Simulation summary

According to r2SCAN+rVV10, AsTeS2 (space group P1) has a pressure derivative of the highest mode frequency of -5.5 cm-1/GPa, a Grüneisen parameter of the highest-frequency mode of -0.12, a minimum mode Grüneisen parameter for frequencies at or above 50 cm-1 of -0.9 and an incompressibility of 7.9 GPa.

According to r2SCAN+rVV10, the mercury cadmium telluride HgCdTe2 (space group P-4m2, No. 115) has a pressure derivative of the highest mode frequency of 6.9 cm-1/GPa, a Grüneisen parameter of the highest-frequency mode of 2.00, a minimum mode Grüneisen parameter for frequencies at or above 50 cm-1 of 1.5 and an incompressibility of 43 GPa.

According to r2SCAN, Ga2SiSe (space group I-42d) has a pressure derivative of the highest mode frequency of 6.3 cm-1/GPa, a Grüneisen parameter of the highest-frequency mode of 0.98, a minimum mode Grüneisen parameter for frequencies at or above 50 cm-1 of -0.8 and an incompressibility of 64 GPa.

At the r2SCAN+U level, Rb2NaVF6 (space group R-3m) shows a pressure derivative of the highest mode frequency of 9.1 cm-1/GPa, a Grüneisen parameter of the highest-frequency mode of 0.82, a minimum mode Grüneisen parameter for frequencies at or above 50 cm-1 of 0.52 and an incompressibility of 48 GPa.